Compound & Symmetry & Case & Theory & Remark & Result \\
\hline
trigonal Ba-Sr-Zn-Sn compound BaSrZn$_{2}$Sn$_{2}$ & P$\bar{3}$m1 & - & optPBE-vdW & doubtful: it includes the strain energy of another functional's geometry & heat of formation -0.58 eV atom⁻¹ \\
trigonal Co-Ag-Al compound Co$_{2}$AgAl & P3m1 & (11$\bar{2}$0) face, film thickness 4.0 Å & DFT (PBEsol) & - & theoretical energy gap 0.00 eV \\
M-yttrium orthotantalate & C2/c & La replacing Ta, 1 of 8 replaced & DFT (r2SCAN) & - & net μ$_{spin}$ per cell 2 Bohr magnetons; maximum atom-resolved spin moment 0.581 Bohr magnetons \\
monoclinic Pt-Cu compound Pt$_{5}$Cu & C2/m & (110) face, film thickness 10.7 Å & PET-OMat-S (machine-learned potential) & - & γ$_{surf}$ 1.79 J m-2 \\
V5Mn6Ge & Cmmm & (010) surface, 12.0 Å film & BEEF-vdW & doubtful: it includes the strain energy of another functional's geometry & γ$_{surf}$ 2.64 J m-2 \\
tetragonal Sr$_{2}$Pt$_{4}$NiGe$_{3}$ (strontium platinum nickel germanide) & P$\bar{4}$m2 & Ga replacing Pt (site 2 of 3), x_Ga = 12.5% & HISS & - & average DOS within approximately ±0.4 eV of the Fermi level 0.442 states/eV per atom \\
rhombohedral In$_{3}$Te (indium telluride) & R$\bar{3}$m & neutral interstitial C, 28 atoms per supercell, pure elements as reference & SevenNet-0 (machine-learned potential) & - & formation energy 2.61 eV \\
KCd2Zn2As3 & R-3m & (11-20) surface, 4.2 Å film & HSE12 & - & ionization potential (IP) 4.52 eV \\
Ti4Nb3Pd & Pmmm & neutral Nb vacancy (8-fold site), 32-atom cell, from the pure elements & DFT (PBEsol) & - & formation energy 1.73 eV \\
La2CoNiO6 & R-3 & (11-20) surface, 10.9 Å film & DFT (r2SCAN) & - & γ$_{surf}$ 1.33 J m-2 \\
orthorhombic V-Pt compound V$_{11}$Pt & Immm & (001) face, film thickness 18.7 Å & DFT (PBEsol) & - & γ$_{surf}$ 3.11 J m-2 \\
monoclinic Ca$_{3}$Ga$_{2}$P$_{4}$ (calcium gallium phosphide) & C2/c & - & DFT (PBEsol) & - & mean atomic volume 21.7 Å³/atom \\
trigonal Y-Co compound Y$_{3}$Co$_{2}$ & P$\bar{3}$m1 & (10$\bar{1}$1) face, film thickness 9.8 Å & hybrid DFT (HSE06) & doubtful: it includes the strain energy of another functional's geometry & γ$_{surf}$ 1.11 J m-2 \\
monoclinic ordered Cd$_{0.75}$Zn$_{0.25}$S & Cm & - & BLYP & - & electron effective mass m* 0.14 m_0 \\
orthorhombic CdZn$_{4}$S$_{2}$Se$_{3}$ & Imm2 & (100) face, film thickness 3.9 Å & hybrid DFT (HSE06) & - & ionization potential (IP) 6.46 eV \\
stannite copper zinc tin sulphide & - & Hf replacing Sn, x_Hf = 12.5% & DFT (r2SCAN) & - & theoretical maximum gap around the Fermi energy 0.462 eV; theoretical energy of the lowest unoccupied state relative to the highest occupied state 0.462 eV \\